crystal & symmetry & theory & energy relative to the P31c phase [meV/atom] \\
\hline
willemite-II N$_4$Si$_3$ & I$\bar{4}$3d, #220 & PBE & 99.30 \\